Q: What does r2SCAN meta-GGA give for Ba₃Ag₄Zn₄ (space group Immm)?
A: The ε2^inter(0.5 eV) is 90, the ε2^inter(0.75 eV) is 59, the ε2^inter(1 eV) is 35, the ε2^inter(1.25 eV) is 25, the ε2^inter(1.5 eV) is 20 and the ε2^inter(2 eV) is 11.

Task: estimate the r2SCAN meta-GGA result for V₄Cr₃Co (space group Pmmm).
Answer: ε2^inter(0.5 eV) 58, ε2^inter(0.75 eV) 47, ε2^inter(1 eV) 42, ε2^inter(1.25 eV) 37, ε2^inter(1.5 eV) 28 and ε2^inter(2 eV) 28

Q: What does r2SCAN meta-GGA give for Ti₃Nb₃Ge₂Si (space group P6̄2m)?
A: The ε2^inter(0.5 eV) is 58, the ε2^inter(0.75 eV) is 39, the ε2^inter(1 eV) is 33, the ε2^inter(1.25 eV) is 32, the ε2^inter(1.5 eV) is 33 and the ε2^inter(2 eV) is 30.

Q: What does r2SCAN meta-GGA give for MgCuAg2 (space group Fm-3m)?
A: The ε2^inter(3 eV) is 5.4 and the ε2^inter(5 eV) is 3.3.

Task: estimate the r2SCAN meta-GGA result for MgZnSn₂ (space group P4/mmm).
Answer: ε2^inter(3 eV) 10 and ε2^inter(5 eV) 2.0

Q: What does r2SCAN meta-GGA give for Hf₃Ru (space group Immm)?
A: The ε2^inter(0.5 eV) is 62, the ε2^inter(0.75 eV) is 38, the ε2^inter(1 eV) is 33, the ε2^inter(1.25 eV) is 29, the ε2^inter(1.5 eV) is 25 and the ε2^inter(2 eV) is 23.

Task: estimate the r2SCAN meta-GGA result for Zr₂PtGe₂ (space group P4/mbm).
Answer: ε2^inter(3 eV) 15 and ε2^inter(5 eV) 11

Task: estimate the r2SCAN meta-GGA result for Hf3Zr3In2 (space group Pmmm).
Answer: ε2^inter(0.5 eV) 59, ε2^inter(0.75 eV) 60, ε2^inter(1 eV) 56, ε2^inter(1.25 eV) 40, ε2^inter(1.5 eV) 30 and ε2^inter(2 eV) 21

Task: estimate the r2SCAN meta-GGA result for Ba₂NiZn₄ (space group I4/mmm).
Answer: ε2^inter(0.5 eV) 24, ε2^inter(0.75 eV) 16, ε2^inter(1 eV) 16, ε2^inter(1.25 eV) 19, ε2^inter(1.5 eV) 13 and ε2^inter(2 eV) 11

Task: estimate the r2SCAN meta-GGA result for La₆CoIrIn₂ (space group I4/mmm).
Answer: ε2^inter(0.5 eV) 71, ε2^inter(0.75 eV) 46, ε2^inter(1 eV) 32, ε2^inter(1.25 eV) 24, ε2^inter(1.5 eV) 22 and ε2^inter(2 eV) 18

Task: estimate the r2SCAN meta-GGA result for Sr₂NiAsN (space group P4/mmm).
Answer: ε2^inter(0.5 eV) 3.9, ε2^inter(0.75 eV) 4.6, ε2^inter(1 eV) 5.1, ε2^inter(1.25 eV) 4.1, ε2^inter(1.5 eV) 3.1 and ε2^inter(2 eV) 2.2

Task: estimate the r2SCAN meta-GGA result for Sr2InAl (space group P4/mmm).
Answer: ε2^inter(3 eV) 5.1 and ε2^inter(5 eV) 5.1

Task: estimate the r2SCAN meta-GGA result for LaGdO₂ (space group R3̄m).
Answer: ε2^inter(3 eV) 2.9 and ε2^inter(5 eV) 1.1

Task: estimate the r2SCAN meta-GGA result for Sc₃Cu₂Ag₃ (space group P6̄2m).
Answer: ε2^inter(3 eV) 7.4 and ε2^inter(5 eV) 7.0

Task: estimate the r2SCAN meta-GGA result for Hf2InB (space group P63/mmc).
Answer: ε2^inter(0.5 eV) 37, ε2^inter(0.75 eV) 52, ε2^inter(1 eV) 18, ε2^inter(1.25 eV) 14, ε2^inter(1.5 eV) 12 and ε2^inter(2 eV) 11

Q: What does r2SCAN meta-GGA give for CoPt2Zn (space group Pmmm)?
A: The ε2^inter(3 eV) is 17 and the ε2^inter(5 eV) is 6.6.

Q: What does r2SCAN meta-GGA give for PdAu₄In (space group C2/m)?
A: The ε2^inter(0.5 eV) is 51, the ε2^inter(0.75 eV) is 39, the ε2^inter(1 eV) is 27, the ε2^inter(1.25 eV) is 21, the ε2^inter(1.5 eV) is 15 and the ε2^inter(2 eV) is 11.

Q: What does r2SCAN meta-GGA give for Ba₂AgIn (space group P4/mmm)?
A: The ε2^inter(3 eV) is 5.4 and the ε2^inter(5 eV) is 4.2.

Q: What does r2SCAN meta-GGA give for Sr₃Pd₈Bi (space group R3m)?
A: The ε2^inter(0.5 eV) is 58, the ε2^inter(0.75 eV) is 39, the ε2^inter(1 eV) is 30, the ε2^inter(1.25 eV) is 22, the ε2^inter(1.5 eV) is 25 and the ε2^inter(2 eV) is 19.

Task: estimate the r2SCAN meta-GGA result for Ca2IrPtN (space group P4/mmm).
Answer: ε2^inter(0.5 eV) 54, ε2^inter(0.75 eV) 45, ε2^inter(1 eV) 38, ε2^inter(1.25 eV) 31, ε2^inter(1.5 eV) 20 and ε2^inter(2 eV) 12

Task: estimate the r2SCAN meta-GGA result for SrMg2Ga6 (space group Immm).
Answer: ε2^inter(0.5 eV) 36, ε2^inter(0.75 eV) 26, ε2^inter(1 eV) 16, ε2^inter(1.25 eV) 18, ε2^inter(1.5 eV) 25 and ε2^inter(2 eV) 39

Task: estimate the r2SCAN meta-GGA result for Ti2GaSi3 (space group Amm2).
Answer: ε2^inter(3 eV) 21 and ε2^inter(5 eV) 18

Q: What does r2SCAN meta-GGA give for LaRu₂SiAs (space group I4mm)?
A: The ε2^inter(3 eV) is 11 and the ε2^inter(5 eV) is 10.

Q: What does r2SCAN meta-GGA give for SrPd₄Bi₂ (space group P4₂/mnm)?
A: The ε2^inter(0.5 eV) is 64, the ε2^inter(0.75 eV) is 59, the ε2^inter(1 eV) is 40, the ε2^inter(1.25 eV) is 28, the ε2^inter(1.5 eV) is 27 and the ε2^inter(2 eV) is 15.